compound & space group & method & ⟨ω_p⟩ [eV] \\
\hline
SmCuAl & P-62m & r2SCAN, from the Fermi surface & 3.03 \\
TiRh & P4/mmm & r2SCAN, from the Fermi surface & 5.38 \\
Ni13Zn3 & Amm2 & r2SCAN, from the Fermi surface & 4.86 \\
Cu3Au-type Ni3Sn & - & r2SCAN, from the Fermi surface & 1.74 \\
MnIr4 & I4/m & r2SCAN, from the Fermi surface & 3.84 \\
TiWSi & Pnma & r2SCAN, from the Fermi surface & 3.26 \\
tetragonal iron hemiboride & I4/mcm & r2SCAN, from the Fermi surface & 4.38 \\
η2-CuAl & C2/m & r2SCAN, from the Fermi surface & 6.71 \\
HoRh & Pm-3m & r2SCAN, from the Fermi surface & 4.60 \\
theta-CuAl2 & I4/mcm & r2SCAN, from the Fermi surface & 8.58 \\
GdNi2 & Fd-3m & r2SCAN, from the Fermi surface & 3.10 \\
CeCoAl4 & Pmma & r2SCAN, from the Fermi surface & 1.72 \\